Calculated properties

monoclinic MoO5Sb (P21/c, No. 14) was studied in r2SCAN+U, where its formation energy equals -1.7 eV atom⁻¹. monoclinic La4ScS7 (lanthanum scandium sulfide) (Cm, No. 8) was studied in r2SCAN+rVV10, where its formation energy equals -2.4 eV atom⁻¹. Within r2SCAN, tetragonal SrAgGe3 (strontium silver germanide) (I4mm, No. 107) is found to have a formation energy of -0.3 eV atom⁻¹. rhombohedral Sr2Pd6SnB (strontium palladium tin boride) (R-3m, No. 166) was studied in r2SCAN, where its formation energy equals -0.6 eV atom⁻¹. rhombohedral CsLi2ScI6 (cesium lithium scandium iodide) (R-3, No. 148) was studied in r2SCAN+rVV10, where its formation energy equals -1.5 eV atom⁻¹. Within r2SCAN, CaNi2Si2 (I4/mmm) is found to have a formation energy of -0.7 eV atom⁻¹. orthorhombic Ca-In-Sn-Bi compound CaIn2SnBi2 (Pmc21, No. 26) was studied in r2SCAN+rVV10, where its formation energy equals -0.2 eV atom⁻¹. Within r2SCAN+rVV10, UNI (P4/nmm) is found to have a formation energy of -1.6 eV atom⁻¹. Y7Rh3 (P63mc) was studied in r2SCAN, where its formation energy equals -0.6 eV atom⁻¹. Within r2SCAN, monoclinic Ba6F3N2O (C2/m, No. 12) is found to have a formation energy of -2.3 eV atom⁻¹. Within r2SCAN, orthorhombic Y-Ni-Ga compound YNi2Ga (Pmma, No. 51) is found to have a formation energy of -0.6 eV atom⁻¹. Within r2SCAN, monoclinic LiAg3Np2S6 (lithium silver neptunium sulfide) (C2/m, No. 12) is found to have a formation energy of -1.1 eV atom⁻¹.